Si5C2Ge3 [Cm], B substituting for Si (site 2 of 5), 1 in 15
functional: GGA-PBE
lattice constant a: 6.449 Å
b: 3.533 Å
unit cell dimension c: 15.17 Å
average distance from the dopant site to its 4 nearest neighbors: 2.064 Å
change in average atomic volume: -0.038 %

orthorhombic NiSi [Pnma], (100) face, 10.2 Å thick
functional: GGA-PBEsol
E_surf: 2.42 J/m^2

trigonal calcium zinc phosphide CaZn2P2 [P-3m1], (11-20) face, 8.0 Å thick
functional: GGA-PBEsol
electron affinity (EA): 2.99 eV

HfZrS4 [C2/m], sheet, 1 layer
functional: PBE+D3(BJ)
formation energy per atom: -1.58 eV per atom

triclinic indium aluminum arsenide In6AlAs7 [P1]
functional: r2SCAN meta-GGA
computed width of the largest electronic gap close to EF: 0.379 eV
computed gap between the highest occupied and lowest unoccupied levels: 0.379 eV

rhombohedral lead cadmium sulfide PbCdS2 [R-3m], (10-10) face, 6.9 Å thick
functional: GGA-PBEsol
electron affinity (EA): 4.33 eV

trigonal Ge3Sn [P3m1], Ga on the Ge site (next to 1 Ge and 3 Sn), substituted fraction x = 1/27
functional: SCAN
remark: doubtful: it includes the strain energy of another functional's geometry
energy of substitution: 0.03 eV

orthorhombic intermetallic Cs2Rb [Fmmm], neutral missing Rb atom, 27-atom simulation cell
functional: GGA-PBEsol
mean density of states in a window of roughly ±0.4 eV centred on EF: 1.086 states/eV per atom

tantalum niobium nitride Ta2NbN3, (10-10)-cut slab, approximately 9 Å thick, indexed in the unit cell of the ordered structure
functional: DFT-LDA
E_vac − EF: 4.92 eV

monoclinic Zn4Se3S [Cm]
functional: GGA-PBEsol
computed VBM–CBM gap: 1.38 eV

YGaO3 [R-3c]
functional: SevenNet-l3i5 (machine-learned potential)
ω_max(Γ) of the simulation cell: 679.6 1/cm

monoclinic Ge2SiN4 [Pm], O on the N site (site 4 of 8), substituted fraction x = 1/16
functional: GGA-PBEsol
energy of substitution: 0.37 eV

triclinic Si3GeN4O2 [P1]
functional: GGA-PBEsol
G_Hill: 83.39 GPa
E_Hill: 200.4 GPa
formation energy referenced to the Cmc21 phases of Si2N2O and Ge2N2O: 1.735 meV/atom

alpha-quartz GeO2 [P3221], (0001) face, 7.7 Å thick
functional: DFT-LDA
valence band maximum below the vacuum level: 8.53 eV

orthorhombic Mg4GeSiO8 [Ima2], Cu on the Mg site (site 1 of 4), substituted fraction x = 1/8
functional: DFT-LDA
remark: doubtful
total spin magnetic moment of the cell: 1 μB

tetragonal TiBe12, neutral missing Be atom (14-fold site), 52-atom host supercell, Be-rich regime
functional: LAK
remark: doubtful: it includes the strain energy of another functional's geometry
E_f: 1.69 eV

cubic diamond (C), (111) face, H-capped slab of thickness 6.2 Å
functional: RPBE+D3
computed minimum vertical band gap: 2.749 eV
lab value: bulk C (diamond, Fd-3m): smallest direct gap 7.4 eV (298 K)

triclinic Zr8CN7 [P-1], S on the N site (site 2 of 4), substituted fraction x = 1/14
functional: r2SCAN meta-GGA
energy of substitution: 2.00 eV

ScInN2 [C2/m], (010) surface, 6.5 Å film
functional: GGA-PBE
electron affinity (EA): 3.98 eV

monoclinic GaTi2SeS2 [C2], (100) face, 10.6 Å thick
functional: GGA-PBE
E_vac − EF: 3.86 eV

rhombohedral Ga4P2AsSb [R3m]
functional: r2SCAN meta-GGA
remark: doubtful: it includes the strain energy of another functional's geometry
formation energy per atom: -0.37 eV per atom

HgZnSSe [P3m1]
functional: Stillinger-Weber (force field)
cell volume per atom: 24.0 Å^3/atom

orthorhombic intermetallic TaV [Cmmm], (100) face, 6.4 Å thick
functional: GGA-PBEsol
E_vac − EF: 3.86 eV

rhombohedral Cd4SeTe3 [R3m], Ag on the Cd site (site 3 of 4), substituted fraction x = 1/16
functional: GGA-PBEsol
lattice constant a: 4.500 Å
unit cell dimension c: 44.31 Å
average distance from the dopant site to its 4 nearest neighbors: 2.676 Å
change in average atomic volume: -0.889 %